Within PBEsol, a sheet of VSnSe4 (+0.8% biaxial strain in its plane) is found to have a mean distance to the nearest neighbour of 2.526 Å, a height between the outermost atoms of 3.093 Å, a shortest distance from Se to its first shell of neighbours of 2.472 Å and a longest distance from Se to its first shell of neighbours of 2.734 Å.
ThGa (Pnma) (+1.5% uniaxial strain along [001], other dimensions held) was studied in r2SCAN, where its density of states within about 0.4 eV of the Fermi level equals 0.832 states/eV per atom, its energy relative to the unstrained cell equals 2.615 meV/atom and its uniaxial stress, positive in tension equals 2.146 GPa.
Within HSE06@PBE, Ba3PbSn4O12 (Pmm2) is found to have a calculated smallest direct gap of 2.807 eV.
VWSe4 (P-6m2) (on the lattice of TaWSe4) was studied in PBE, where its magnetic moment equals 0.15 μB/atom.
Within SevenNet-0 (machine-learned potential), FeOsBi2I2 (P2/m) is found to have a lowest optical phonon at the zone centre (negative if imaginary) of 54.65 cm⁻¹.
Within GW (G0W0@PBE), GaAl2PAs2 (P3m1, trigonal) (+1.5% strain along [0001], no Poisson relaxation) is found to have a calculated smallest direct gap of 1.724 eV.
Within PBE0, In4O4SeS (P-6m2) (+0.5% biaxial strain in the (0001) plane) is found to have a calculated smallest direct gap of 0.733 eV.
Sr2In2O5 (Ima2, orthorhombic) (in the Ba2In2O5 lattice) was studied in HSE06@PBE, where its calculated band gap equals 2.09 eV.
Cd2Hg2Se3Te (Pm, monoclinic) (shear strain of +2.25% between the [100] and [001] directions) was studied in MACE-MPA-0 (machine-learned potential), where its energy relative to the unstrained cell equals 0.590 meV/atom and its shear stress equals 0.261 GPa.
Within GLLB-SC, high quartz (SiO2) (uniaxially strained by +0.5% along [1-100]) is found to have an electron effective mass of 0.57 m_e. Experimentally, SiO2 (amorphous) has an electron mass of 0.5 m_e (film, tunnelling effective mass, thermally grown thin oxide, Fowler-Nordheim tunnelling).
Within MACE-MPA-0 (machine-learned potential), Ta8C3N5 (Pmm2) (Pmm2 order with 46% unlike pairs) is found to have a volume of 11.1 Å³/atom.
Within rev-vdW-DF2, CaSn2ZnSe4 (P4mm, tetragonal) is found to have a lattice constant a of 5.116 Å, a lattice constant c of 7.911 Å, a density of 5.282 g/cm³, a mean distance to the nearest neighbour of 2.752 Å, a shortest distance from Ca to its first shell of neighbours of 2.966 Å and a longest distance from Ca to its first shell of neighbours of 2.966 Å.